First-principles data

Formula & Case & Method & Remark & Result \\
\hline
α-cristobalite SiO2(101) with 4.9 single silanols per nm² & C atom (in C9H27N3Sn; bonded to 3 H and C; one of 2 alike) of reacted Sn(iPr)(NMe2)3 (turned into C9H27N3Sn (with H2 from the slab, on O)), coverage 0.61 per nm² & r2SCAN ΔSCF on r2SCAN+rVV10 geometries & not checked against measurements; other products may be lower & core-level C 1s binding-energy shift (relative to C bonded to 3 H and C in gaseous Sn(iPr)(NMe2)3) 0.00 eV; initial-state part of the C 1s shift (relative to C bonded to 3 H and C in gaseous Sn(iPr)(NMe2)3) 0.73 eV; final-state (screening) part of the C 1s shift (relative to C bonded to 3 H and C in gaseous Sn(iPr)(NMe2)3) -0.73 eV \\
Ru(0001), with a quarter layer of O in hcp hollows (2×2) & C atom (bonded to H, 2 C and Zr; one of 5 alike) of intact adsorbed ZrCp(NMe2)3, coverage 0.99 per nm² & r2SCAN ΔSCF on r2SCAN+rVV10 geometries & not checked against measurements & core-level C 1s binding-energy shift (relative to C bonded to H, 2 C and Zr in gaseous ZrCp(NMe2)3, after adding the adsorbate-free surface's work function) 0.00 eV; initial-state part of the C 1s shift (relative to C bonded to H, 2 C and Zr in gaseous ZrCp(NMe2)3, after adding the adsorbate-free surface's work function) 1.55 eV; final-state (screening) part of the C 1s shift (relative to C bonded to H, 2 C and Zr in gaseous ZrCp(NMe2)3, after adding the adsorbate-free surface's work function) -1.55 eV \\
hydroxylated monoclinic HfO2(-111), with 2.3 terminal OH and 2.3 bridging OH per nm² & C atom (bonded to 2 H, C and Ru; one of 2 alike) of intact adsorbed tricarbonyl(2,3-dimethylbutadiene)ruthenium, coverage 0.76 per nm² & HSE06 ΔSCF on r2SCAN+rVV10 geometries & not checked against measurements & core-level C 1s binding-energy shift (relative to C bonded to 2 H, C and Ru in gaseous Ru(dmbd)(CO)3) -0.01 eV \\